compound  symmetry  experimental value  theory  remark  result
tetragonal holmium oxide bromide (HoOBr)  #130  -  HSE06  4f levels left out  calculated least direct gap 5.77 eV
trigonal lithium iodide (LiI)  #164  LiI (NaCl structure, Fm-3m): band gap = 6.1 eV  r²SCAN+rVV10  -  calculated least direct gap 4.69 eV
trigonal Cu6I5Br  #156  -  HSE06  -  calculated least direct gap 2.56 eV
BaLa2FeS5  I4/mcm  -  PBE  -  calculated least direct gap 0.22 eV
triclinic NaTbCl4  #2  -  HSE06  4f levels left out  calculated least direct gap 5.92 eV
tetragonal NaCuSnSe2  #129  -  HSEsol  -  calculated least direct gap 0.54 eV; density 5.50 g/cm³; energy above competing phases 36 meV/atom
ZnScGaO4  R3m  -  HSE06  -  calculated least direct gap 4.25 eV
full-Heusler Fe2NbGa  Fm-3m  -  PBE  -  calculated least direct gap 0.10 eV